First-principles data

Calculations on Al4P2AsSb (space group Amm2) with PET-OMat-S+D3(BJ) (machine-learned potential) (remark: without LO-TO splitting) yield a highest Γ-point phonon frequency of 419 cm-1.